the gas-phase reaction Hf(iPr)Cl3 → HfHCl3 + propene by ωB97M-V//PBE0-D3(BJ) (remark: not checked against measurements) => ΔH_298K for the reaction 119.8 kJ mol⁻¹, ΔG_r at 298 K and 1 bar 73 kJ mol⁻¹, ΔG_r at 500 K and 1 bar 38 kJ mol⁻¹, ΔG_r at 700 K and 1 bar 4 kJ mol⁻¹
gas-phase reaction SiCl2(CH3)2 → SiClCH3 + CH3Cl by optB88-vdW//PBE0-D3(BJ) (remark: not checked against measurements) => ΔH_298K of reaction 343.9 kJ mol⁻¹
gas-phase reaction SbH2(OEt) → SbH2(OH) + C2H4 by PBE0-D3(BJ) (remark: not checked against measurements) => ΔH_298K for the reaction 75.1 kJ mol⁻¹, reaction entropy ΔS_r (298 K, 1 bar) 156 J/(mol K)
gas-phase reaction AlMe2Et → AlHMe2 + C2H4 by r²SCAN-D4//PBE0-D3(BJ) (remark: not checked against measurements) => ΔH_298K for the reaction 126.8 kJ mol⁻¹
gas-phase reaction Al(iPr-amd)(CH3)2 → Al(CH3CH(CH3)NC(CH2)NCH(CH3)CH3)(CH3) + CH4, iPr-amd: N,N'-diisopropylacetamidinate by r²SCAN-D4//PBE0-D3(BJ) (remark: not checked against measurements) => ΔH_298K of reaction 141.5 kJ mol⁻¹
gas-phase reaction Hf(CH3)2Cp2 + C6H5OH → Hf(OC6H5)(CH3)2Cp + CpH, second reactant: a molecular model of a phenolic hydroxyl; surface modeled: an oxidised carbon mask, or a resist by ωB97M-V//ωB97X-D3(BJ) (remark: not checked against measurements) => 298 K reaction enthalpy 7.7 kJ mol⁻¹, Gibbs free energy change for the reaction at 100 °C and 1 bar -1.7 kJ mol⁻¹, Gibbs free energy change for the reaction at 200 °C and 1 bar -2.9 kJ mol⁻¹, Gibbs free energy change for the reaction at 300 °C and 1 bar -3.9 kJ mol⁻¹, Gibbs free energy change for the reaction at 400 °C and 1 bar -4.7 kJ mol⁻¹
gas-phase reaction Si2H6 + NH3 → SiH2(SiH3)(NH2) + H2 by PBE0-D3(BJ) => ΔH_298K for the reaction -21.6 kJ mol⁻¹, reaction entropy ΔS_r (298 K, 1 bar) -5 J/(mol K)
gas-phase reaction Ta(OEt)5 → Ta(OH)(OEt)4 + C2H4 by ωB97M-V//PBE0-D3(BJ) (remark: not checked against measurements) => ΔH_298K for the reaction 63.9 kJ mol⁻¹, ΔG_r at 298 K and 1 bar 15 kJ mol⁻¹, ΔG_r at 500 K and 1 bar -21 kJ mol⁻¹, ΔG_r at 700 K and 1 bar -56 kJ mol⁻¹
the gas-phase reaction (CH3)2NNH2 → N(CH3)2 + NH2 by r²SCAN+rVV10//PBE0-D3(BJ) (remark: not checked against measurements) => ΔH_298K of reaction 228.5 kJ mol⁻¹
gas-phase abstraction Pt(MeCp)(CH3)3 + NH2 → Pt(cyclo[C(CH2)CHCHCHCH])(CH3)3 + NH3 by PBE0-D3(BJ)//ωB97X-D3(BJ) (remark: the same calculation in ωB97M-V missed its lab check on transition metals' reaction enthalpies) => 298 K reaction enthalpy -64.9 kJ mol⁻¹
gas-phase reaction Co(iPr-amd)2 → CoH(iPr-amd) + CH3CH(CH3)NC(CH3)NC(CH3)CH3, iPr-amd: N,N'-diisopropylacetamidinate by ωB97M-V//PBE0-D3(BJ) (remark: not checked against measurements) => ΔH_298K of reaction 241.0 kJ mol⁻¹
gas-phase reaction Si(CH3)3(OCH3) + HOSiH2OSiH2OH → Si(CH3)3(OSiH2OSiH2OH) + CH3OH, second reactant: a molecular model of a pair of neighbouring silanols; surface modeled: silica by CCSD(T)//ωB97X-D3(BJ) (remark: not checked against measurements) => 298 K reaction enthalpy -20.8 kJ mol⁻¹